{"formula": "CaY2TiO6", "sg": "R3", "xc": "DFT (PBEsol)", "average volume per atom [Å³/atom]": 13.0}
{"formula": "V3Pd6Zn2Cd", "sg": "Cmmm", "xc": "DFT (r2SCAN)", "average volume per atom [Å³/atom]": 14.4}